DFT results

r²SCAN with HSE06 band edges run on HfCo2 on ZnO(10-10) (remark: this method failed its lab check) finished: n-type Schottky barrier height = -0.26 eV, p-type Schottky barrier height = 2.76 eV
r²SCAN+rVV10 run on YH2(111) covered by NbC(100) finished: work of separation = 2.02 J m-2, minimum interfacial distance = 2.05 Å, contact potential across the interface = 0.83 eV
r²SCAN+rVV10 run on TaMn2Te3 (2L) (remark: this method failed a lab check: work of separation) finished: work of separation = 0.335 J m-2
r²SCAN+rVV10 run on In2Si2O7(110) covered by ilmenite-type CaSnO3(0001) finished: work of separation = 0.90 J m-2, minimum interfacial distance = 2.25 Å, interface dipole potential step ΔV = -3.25 eV
r²SCAN+rVV10 run on tetragonal BaTiO3(100) covered by MgSe(100) finished: work of separation = 0.99 J m-2, minimum interfacial distance = 2.30 Å, interface dipole potential step ΔV = 0.22 eV
r²SCAN+rVV10 with HSE06 band edges run on ThN(100)/NiO(100) (remark: this method failed a lab check: a barrier's change between two metals on one substrate) finished: n-type Schottky barrier height = 2.47 eV, p-type Schottky barrier height = 2.15 eV
a dielectric-dependent hybrid + SOC run on Ag0.5K0.5NbO3/AgNbO3 heterojunction on SrTiO3(001) (remark: this method failed a lab check: barrier for electrons) finished: conduction band lineup (AgNbO3 measured from Ag0.5K0.5NbO3) = -0.017 eV
r2SCAN meta-GGA run on interstitial Li at the Ge/Si(001) interface, 2D concentration of 0.84×10¹⁴ atoms per cm² finished: impurity energy at the interface relative to the Si interior = -0.02 eV, impurity energy at the interface relative to the Ge interior = -0.09 eV